When LaPdGeN (No. 129) is calculated with DFT (r2SCAN), the volume per atom is 17.6 A^3/atom.
When CrIr2Ru3 (No. 38) is calculated with DFT (LDA), the N(E) within ~0.4 eV of EF is 0.851 states/eV per atom.
We ran r2SCAN0 on Bi incorporated on the Ta sublattice (Bi_Ta) (site 3 of 3) in Ta3Nb2V2N7 (No. 156) (16.7% Bi) and found that its calculated HOMO-LUMO gap is 0.000 eV, its net spin magnetic moment per cell is 0.000 μB and its largest atomic spin magnetic moment is 0.034 μB.
We ran DFT (r2SCAN) on Sc3RuPt2 (10-10) (No. 164) (3.9 Å film) and found that its surface formation energy is 1.76 J/m2.
We ran DFT (r2SCAN) on FeTaNbO6 (No. 8) and found that its electron effective mass m* is 1.81 m0.
We ran hybrid DFT (HSE06) on the neutral Co vacancy (V_Co) (site 3 of 3) in Y2FeCo3Si4 (No. 115) (40-atom cell) and found that its N(E) within ~0.4 eV of EF is 0.303 states/eV per atom.
When a neutral Rb vacancy in RbNiC2N2Br (I4/mmm) (28-atom cell) is calculated with PBEsol+DMFT, the largest persistent d-electron local moment in the paramagnet is 1.603 μB and the maximum instantaneous local moment of a d shell is 1.753 μB.
When Au16Al7Ge (P4/mmm) (far pair) is calculated with PET-OMAD-S (machine-learned potential), the pair binding energy (negative = bound) is -0.019 eV.
When Ag3Zn3Al (0001) (No. 176) (8.9 Å film) is calculated with DFT-PBEsol, the E_vac − EF is 4.61 eV.
When a (11-20) slab of KBS2 (potassium metathioborate) (No. 167) (7.8 Å film) is calculated with hybrid DFT (HSE06), the calculated band-gap energy is 3.88 eV.
We ran mBEEF on Re incorporated on the Ti sublattice (Re_Ti) in rock-salt titanium carbide (12.5% Re) and found that its N(E) within ~0.4 eV of EF is 0.331 states/eV per atom.
We ran DFT (r2SCAN) on Ta4CN3 (No. 187) and found that its volume per atom is 10.9 A^3/atom.
When La2PdAl6 (No. 164) is calculated with DFT-PBEsol (remark: without LO-TO splitting), the highest optical phonon frequency at Γ is 292 cm⁻¹.
We ran DFT (LDA) on the neutral Si vacancy (V_Si) (site 2 of 4) in SnSi4C (No. 44) (30-atom cell) and found that its N(E) within ~0.4 eV of EF is 0.091 states/eV per atom.
When In substituting for Au in BaAuSn3 (I4mm) (1 in 5) is calculated with mTASK, the N(E) within ~0.4 eV of EF is 0.267 states/eV per atom.
When Cd2OTe (110) (No. 122) (4.1 Å film) is calculated with N12-SX (remark: doubtful: this k-mesh is coarse for a metal), the ionisation energy is 6.09 eV.